Simulation summary

## Hg2NbF6 (P-31m, #162)
HSE06 results
density of states within about 0.2 eV of the Fermi energy: 0.058 states/eV per atom

## ScPd5Ag2 (I4/mmm), (100) surface, 8.0 Å film
r²SCAN results
density of states within about 0.2 eV of the Fermi energy: 0.466 states/eV per atom

## HgSb2 (I41/amd), (110) surface, 6.2 Å film
rMS-RPBEl results
remark: doubtful
density of states within about 0.2 eV of the Fermi energy: 0.679 states/eV per atom

## Mg2Sc2Ag3 (R-3m), (10-11) surface, 8.1 Å film
r²SCAN results
density of states within about 0.2 eV of the Fermi energy: 0.680 states/eV per atom

## HfIr2In(100) surface (I4/mmm, #139), 8.6 Å film
PBEsol results
density of states within about 0.2 eV of the Fermi energy: 0.520 states/eV per atom

## BaPt4Al4, film, in (101) orientation,, about 8 Å thick (on the ordered crystal's own axes), with Zn for the outermost Al
HISS+SOC results
remark: doubtful
density of states within about 0.2 eV of the Fermi energy: 0.408 states/eV per atom

## La3RuSn(010) surface (P2_1/m, #11), 3.6 Å film
vdW-DF-C09 results
density of states within about 0.2 eV of the Fermi energy: 1.274 states/eV per atom

## westerveldite (iron monoarsenide), (001) surface, 11.8 Å film
r²SCAN results
remark: not the ground state
density of states within about 0.2 eV of the Fermi energy: 0.586 states/eV per atom
spin polarization ratio near the Fermi energy: -29.11 %
max. atomic spin moment ms: 2.458 μB

## YNiZn3(010) surface (P2_1/m, #11), 4.0 Å film
HSE12s results
density of states within about 0.2 eV of the Fermi energy: 0.470 states/eV per atom

## Y2RhSi2(100) surface (P4/mbm, #127), 13.0 Å film
N12 results
density of states within about 0.2 eV of the Fermi energy: 0.684 states/eV per atom

## AgCuSb (P4/nmm)
vdW-DF3-opt2 results
density of states within about 0.2 eV of the Fermi energy: 0.339 states/eV per atom
polycrystalline shear modulus in the Voigt-Reuss-Hill approximation: 20.12 GPa
VRH-averaged elastic modulus E: 56.05 GPa
C11: 118.0 GPa
C12: 61.86 GPa
C13: 70.99 GPa

## NiAu8 (I4/mmm, #139)
HSE06 results
density of states within about 0.2 eV of the Fermi energy: 0.255 states/eV per atom

## Nb2Sn3(001) surface (Cmce, #64), 10.6 Å film
HISS results
density of states within about 0.2 eV of the Fermi energy: 0.425 states/eV per atom

## Pd3S2 (R32), (10-11) surface, 8.7 Å film
HSE06 results
density of states within about 0.2 eV of the Fermi energy: 0.353 states/eV per atom

## CdI2-type hafnium(IV) telluride, nanosheet, 1 layer
r²SCAN+D3(BJ) results
density of states within about 0.2 eV of the Fermi energy: 0.185 states/eV per atom

## Ti4Al (Imma)
mBEEF results
density of states within about 0.2 eV of the Fermi energy: 1.134 states/eV per atom

## Y4AuAl3(110) surface (P4/mmm, #123), 7.6 Å film
r²SCAN+SOC results
density of states within about 0.2 eV of the Fermi energy: 0.859 states/eV per atom

## NbSn2S6 (R-3)
r²SCAN results
density of states within about 0.2 eV of the Fermi energy: 0.253 states/eV per atom

## V3Mo(001) surface (Cmcm, #63), 6.4 Å film
HSE06 results
density of states within about 0.2 eV of the Fermi energy: 0.811 states/eV per atom

## HfZrCuSi4, film, in (001) orientation,, about 7 Å thick (on the ordered crystal's own axes), with Au for the outermost Cu
r²SCAN results
remark: doubtful
density of states within about 0.2 eV of the Fermi energy: 0.527 states/eV per atom

## HfIrGe (P63mc), (11-20) surface, 10.6 Å film
HSE06 results
remark: doubtful: the cells may differ in a second way, such as a distortion that only some of them made, so their differences needn't come from the stated change
density of states within about 0.2 eV of the Fermi energy: 0.207 states/eV per atom

## MgAl2B6, film, in (10-10) orientation,, about 14 Å thick ({11-20} on the underlying hexagonal axes), with Sn for the outermost Al
HSE06 results
density of states within about 0.2 eV of the Fermi energy: 0.142 states/eV per atom

## Ti5Mn4Cu (P4/mmm)
r²SCAN results
remark: doubtful
density of states within about 0.2 eV of the Fermi energy: 0.921 states/eV per atom
spin polarization ratio near the Fermi energy: -48.67 %
max. atomic spin moment ms: 2.358 μB

## LaZnSi (I41md), (110) surface, 4.5 Å film
r²SCAN results
density of states within about 0.2 eV of the Fermi energy: 0.608 states/eV per atom